[LDA] HfZrB2 in P4/mmm, No. 123: compression modulus = 186 GPa
[HSE06] CrFeIr2 in I-4m2, No. 119 (remark: without LO-TO splitting): highest optical phonon frequency at Γ = 294 cm⁻¹
[HSE06] BaPdSnSi2 in I4mm, No. 107: compression modulus = 75 GPa
[MS-PBEl] NiSnF6 in R-3, No. 148, at p = 2.5 GPa: largest atomic spin magnetic moment = 1.777 μB